gas-phase oxidative addition of H$_{2}$O to Ru(CO)$_{3}$ to form RuH(OH)(CO)$_{3}$; ωB97X-D3(BJ); entropy of activation at 298 K and 1 bar (singlet pathway, from separated reactants): -151.2 J/(mol K); ΔZPE‡ (singlet, relative to separated reactants): -0.4 kJ mol⁻¹
(0001) surface of β-Si$_{3}$N$_{4}$ bearing 6.0 chlorine atoms and 6.0 NH groups per square nanometer, reaction Cl* + aniline → NHPh* + HCl, 1.50 nm² cell; ωB97M-V//r2SCAN+rVV10 (remark: not checked against measurements); ΔE, separated reactants → adsorbed products: -0.01 eV; reaction energy from the separated reactants to the separated products: 0.28 eV; overall reaction energy, separated reactants to separated products (annealed surface): 0.15 eV; energy of desorption of the volatile product: 0.30 eV
Si(111), with one H on each top Si atom, then modified (added HF: 0.9 per nm²), recoil ejection of SiF from the surface, kick along the outward normal to the group SiF as a whole, which has 3 Si-Si bonds to the surface and whose Si lies 1.63 Å below the highest atom, 1.15 nm² cell at 0 K; r2SCAN+rVV10 on r2SCAN geometries (remark: the same calculation in r2SCAN missed its lab check on differences between elements' cohesive energies); energy to remove a neutral SiF fragment to infinity without any relaxation: 6.74 eV
hydroxylated monoclinic ZrO2(-111), with 4.5 bridging OH per nm², C atom (in C2H5S; bonded to 3 H and C) of reacted EtSH (split into C2H5S (on Zr) and H (on O)), coverage 0.75 per nm²; r2SCAN on r2SCAN+rVV10 geometries (remark: other products may be lower); ground-state q$_{Bader}$(C): -0.01 e; Bader charge of C with the core hole (hole charge included): -1.09 e; Bader electron gain ΔN of the adsorbate in response to core ionization (overestimates the transferred charge): 0.15
gaseous Ag(OH), name: hydroxosilver; ωB97M-V//ωB97X-D3(BJ) (remark: not checked against measurements); IP_vert: 9.08 eV; ionization energy (adiabatic): 8.80 eV; vertical electron affinity EA_v: 0.93 eV; electron affinity (adiabatic): 1.02 eV; anion VDE: 1.09 eV
decomposition of surface-bound cyclo[C(C(CH$_{2}$)$_{2}$)CH(O)CHC(C)CHCH] to adsorbed cyclo[C(C(CH)(CH$_{2}$))CH(O)CHC(C)CHCH] and adsorbed H over Ru(0001); r2SCAN+rVV10//rev-vdW-DF2 (remark: not checked against measurements); surface reaction energy ΔE, each adsorbate in its own cell: 0.24 eV
gas-phase dissociation NiCl2(AsH3)⁻ → NiCl(AsH3)⁻ (rearranged) + Cl; ωB97M-V//ωB97X-D3(BJ) (remark: not checked against measurements); dissociation energy (T = 0 K): 3.85 eV
the gas-phase protolysis Rh(CH2CHCH2)3 + HN(CH3)2 → Rh(CH2CHCH2)2(N(CH3)2) + CH3CHCH2; ωB97M-V//ωB97X-D3(BJ) (remark: this method missed its lab check on transition metals' reaction enthalpies); ΔH$_{rxn}$ at 298 K: 80.6 kJ mol⁻¹; reaction free energy ΔG at 100 °C and 1 bar: 74.2 kJ mol⁻¹; reaction free energy ΔG at 200 °C and 1 bar: 72.9 kJ mol⁻¹; reaction free energy ΔG at 300 °C and 1 bar: 71.6 kJ mol⁻¹; reaction free energy ΔG at 400 °C and 1 bar: 70.4 kJ mol⁻¹
gas-phase ion-pair formation e⁻ + Zr(NMe2)2(OH)2 → Zr(NMe2)(OH)2⁺ + NMe2⁻ + e⁻; B2GP-PLYP-D3(BJ)//ωB97X-D3(BJ) (remark: not checked against measurements); thermodynamic energy threshold E$_{thr}$ at 0 K: 9.12 eV
N on O's site in amorphous In2O3, at an O site originally bonded to In at 2.06 Å, In at 2.08 Å, In at 2.19 Å, In at 2.24 Å; HISS (remark: a learned potential made the glass; not checked against measurements, and a related check on crystals missed; one site in one model); (+/−) charge transition level below the CBM: 0.96 eV; (+/−) charge transition level above the VBM: 2.08 eV
the gas-phase reaction cyclo[CH(SiH3)CHCHCHCH] → cyclo[C(SiH3)CHCHCHCH] + H; a collision-limit estimate on ωB97M-V//PBE0-D3(BJ) with Lindemann falloff (remark: not checked against measurements); log k upper limit (base 10, k in s⁻¹) at 300 °C and 100 Pa N$_{2}$: -14.5
gas-phase dissociative ionization e⁻ + Zn(iBu) → Zn⁺ + iBu + 2 e⁻; PBE0-D3(BJ)//ωB97X-D3(BJ) (remark: not checked against measurements); thermodynamic energy threshold E$_{thr}$ at 0 K: 9.86 eV
reaction Ti(N(CH3)2)(Cp)* → Ti(N(CH3)2)* + (Cp)* on Si-terminated C54-TiSi2(111); optB88-vdW//rev-vdW-DF2 (remark: the same calculation in rev-vdW-DF2 missed its lab check; no saddle, and the path may rise further); E$_{max}$(proposed path) − E(adsorbed reactant): 1.69 eV
the aqueous equilibrium [Cr(H2O)6]³⁺ + C2H3O2⁻ ⇌ [Cr(C2H3O2)(H2O)5]²⁺ + H2O, ligand, in any protonation state: acetate; LC-ωPBE-D3(BJ)/SMD//B3LYP-D4 with no outer waters (remark: the same calculation in ωB97M-V/SMD missed its lab check; the method's mean absolute error on like measurements is 8.8 log units); log₁₀ K$_{bind}$ (25 °C): 15.6
Al [Fm-3m], free-standing 0.69 nm thick (111) film, 3 atomic layers, with 7.3 Cl atoms/nm² adsorbed in an ordered layer on the top face; DFT (r2SCAN) (remark: partly reconstructed from the ideal cut); vertical distance of chlorine above the slab's uppermost atom: 1.81 Å; closest contact distance from adsorbed chlorine to any aluminum atom: 2.30 Å; shortest distance from adsorbed Cl to Cl: 2.82 Å
the reaction cyclo[C(CH2)CCHCHCH]* + O* → cyclo[C(CH)CCHCHCH]* + OH* on Pt(111); RPBE//rev-vdW-DF2 (remark: not checked against measurements); surface reaction energy ΔE, each adsorbate in its own cell: 0.10 eV
the gas-phase dissociative ionization e⁻ + P(OMe) → P⁺ + OCH3 + 2 e⁻; PBE0-D3(BJ)//ωB97X-D3(BJ) (remark: not checked against measurements); thermodynamic energy threshold E$_{thr}$ at 0 K: 13.73 eV
free-standing (101) slab of polar orthorhombic (Pca21) Hf$_{0.5}$Zr$_{0.5}$O$_{2}$ with 10 cation layers, polar axis c, Hf and Zr in alternate planes, bare; r2SCAN+rVV10 (remark: not checked against measurements); average metal–oxygen bond distance for O bonded to 2 cations at the positively poled surface: 2.01 Å; mean Bader partial charge on oxygen atoms bridging 2 cations at the face toward which the polarization points: -1.25 e; average metal–oxygen bond distance for O bonded to 3 cations at the positively poled surface: 2.14 Å; mean Bader partial charge on oxygen atoms bridging 3 cations at the face toward which the polarization points: -1.32 e
W(110) (clean surface), reaction Hf(MeCp)2Me2 → HfC13H15* + H* + H* + CH3* (in which further bonds part too; Hf(MeCp)2Me2 = dimethylbis(methylcyclopentadienyl)hafnium), 1.13 nm² cell; RPBE//r2SCAN+rVV10 (remark: r2SCAN+rVV10 missed its lab check on barriers; a higher saddle may lie on the way; crowded by its periodic images; other bonds change too; the adsorbed molecule has a nearly broken bond); ΔE‡ (from the adsorbed state): 0.19 eV
a-InGaZnO$_{4}$ at a low density of 4.75 g/cm³, O atom (of a hydroxyl; neighbours Ga at 1.81 Å (which has 4 O), Zn at 1.98 Å (4 O); H at 0.966 Å; 0.97 Å from the defect) at interstitial H (charge +1; as a hydroxyl; nearest metals Ga at 2.4 Å, Zn at 2.6 Å, Ga at 3.2 Å, In at 3.2 Å and Ga at 3.4 Å); HSE06 on r2SCAN geometries (remark: such values missed their lab check; a learned potential made the glass; includes a lasting rearrangement of the glass; the sign means little, as η is near 1); C_Q(¹⁷O): 7.59 MHz; η (EFG): 0.92
breakup of surface-bound CH$_{2}$CC into an adsorbed CHCC fragment and one hydrogen adatom on the scandium/silicon-terminated (010) face of ScSi (c the shortest axis, b the longest); harmonic transition-state theory on optB88-vdW//rev-vdW-DF2 (remark: the same calculation in rev-vdW-DF2 missed its lab check on barriers; the program warned about an electronic state); log10 of the backward rate constant in site⁻¹ s⁻¹ at 300 °C and unit coverages: 3.6
the gas-phase reaction AlMe2(CF3) → AlMe(CF3) + Me; a collision-limit estimate on ωB97M(2)//PBE0-D3(BJ) (remark: not checked against measurements); upper limit of log10 k∞ (k∞ in s⁻¹) at 200 °C: -21.5; upper limit of log10 k∞ (k∞ in s⁻¹) at 300 °C: -14.7; upper limit of log10 k∞ (k∞ in s⁻¹) at 400 °C: -9.9
α-quartz SiO2 [P3221], Zr on Si's site next to a vacancy of Si, charge -1, spin 1/2, about C1 symmetry, nucleus: O with 2 Si at 1.61 to 1.62 Å, 2.72 Å from the atom with the most spin; DD-PBE0 on HSE06 geometries; ¹⁷O isotropic hyperfine coupling constant: -4.60 MHz; A$_{dip}$(¹⁷O) (A∥ = A$_{iso}$ + 2A_dip): -1.63 MHz; ¹⁷O quadrupolar coupling constant C$_{Q}$: -5.78 MHz; N↑ − N↓ in the atom's Voronoi cell: 0.007 electrons
the aqueous cleavage of the Si-O bond of Si(OH)2F-OSi(OH)3 (a cluster model of SiO2) by NH3, 3 further explicit waters, etchant at 1 mol/L, an alternative to the lowest path found, associative path; r2SCAN-D4/SMD//B3LYP-D4 (remark: this method missed its lab check); Gibbs energy of activation at 25 °C taken as the largest increase from the reactants or any preceding minimum: 99.5 kJ mol⁻¹
Pt at the Cu(111)/β-Si$_{3}$N$_{4}$(0001) coincidence interface, most stable site, one solute atom per 0.50 nm², matched at 9:1 surface cells, rotated by 0°, Si3N4 strained by -0.3% and -0.3%; DFT (r2SCAN) (remark: an idealized interface, with no sites tried inside the Si3N4); smallest Pt-Cu spacing around the Pt solute: 2.46 Å; Q$_{Bader}$(Pt solute): -0.71 e; atomic volume of the Pt solute (Voronoi): 13.0 Å³
monoclinic HfO$_{2}$($\bar{1}$11) hydroxylated to 2.3 bridged and 2.3 terminal OH groups/nm², Hf atom (in C12H30HfN3; bonded to 3 N and C, and to 2 O of the surface) of the adsorbed product of the step O-H* + Hf(NEt2)4 → O-Hf(NEt2)3* + HNEt2, coverage 0.76 per nm²; r2SCAN ΔSCF on r2SCAN+rVV10 geometries (remark: its lab check passed, but had no case like this; the product may have lower forms; less sure for a transition metal in a compound); Hf 4f7/2 relative binding energy (substrate line set to zero): -0.66 eV; Hf 4f7/2 core-level shift excluding final-state screening, relative to the same line of the substrate: -0.59 eV; Hf 4f7/2 final-state shift vs. the substrate line: -0.07 eV
a-InGaZnO (In:Ga:Zn = 4:1:1), In atom (bonded to 6 O at 2.11 to 2.31 Å), defect-free, quenched sample 2; LAK on r2SCAN geometries (remark: such values missed their lab check, which had only other elements; a learned potential made the glass); ¹¹⁵In NMR quadrupolar coupling parameter C_Q: 219 MHz
the gas-phase dissociation GeH2Me⁺ → GeH2⁺ (as loosely held pieces) + CH3; ωB97M-V//ωB97X-D3(BJ) (remark: not checked against measurements); dissociation energy (T = 0 K): 3.60 eV
C$_{2}$H$_{2}$* on Si/Ti-terminated Ti$_{5}$Si$_{3}$(0001); detailed balance with unit sticking on r2SCAN+rVV10//rev-vdW-DF2 (remark: the same calculation in rev-vdW-DF2 missed its lab check on binding energies; run without spin, with rev-vdW-DF2's change with spin added; the program warned about an electronic state); log10 of the desorption rate constant in s⁻¹ at 200 °C: -31.6; log10 of the desorption rate constant in s⁻¹ at 300 °C: -23.1; log10 of the desorption rate constant in s⁻¹ at 400 °C: -17.2
a-InGaZnO (In:Ga:Zn = 1:1:4), In atom (neighbours O at 2.10, 2.11, 2.12, 2.12 and 2.18 Å; nearest metal Zn at 2.98 Å; 4.72 Å from the defect) at an O vacancy (charge +1; the missing O was bonded to 4 Zn; nearest metals Zn at 1.8 Å, Zn at 1.9 Å, Zn at 2.0 Å, Zn at 3.0 Å and Zn at 3.3 Å); LAK on r2SCAN geometries (remark: not checked against measurements; a learned potential made the glass; it may ionize in a larger cell; the isotropic part lacks core polarization; this form is never the stable one in HSE06); ¹¹⁵In hyperfine tensor average (A$_{xx}$ + A$_{yy}$ + A$_{zz}$)/3: 144 MHz; smallest-magnitude principal value of the ¹¹⁵In hyperfine tensor: 142 MHz; ¹¹⁵In HFCC (intermediate-magnitude principal component): 143 MHz; ¹¹⁵In hyperfine coupling tensor principal component (largest in magnitude): 146 MHz
pair of neutral Li and Xe atoms in vacuum, lowest electronic state found, relative to the separate atoms; scalar-relativistic CCSD(T) (remark: not checked against measurements); pair interaction energy at an interatomic distance of 2.8 Å: 0.174 eV; pair interaction energy at an interatomic distance of 3 Å: 0.121 eV; pair interaction energy at an interatomic distance of 3.25 Å: 0.080 eV; pair interaction energy at an interatomic distance of 3.5 Å: 0.050 eV
the reaction CH3CH(CH3)NC(CH3)(O)NC(CH3)CH3* → CH3CH(CH3)NC(CH3)O* + CH3C(CH3)N* on Co(0001); r2SCAN+rVV10//rev-vdW-DF2 (remark: not checked against measurements); surface reaction energy ΔE, each adsorbate in its own cell: -1.62 eV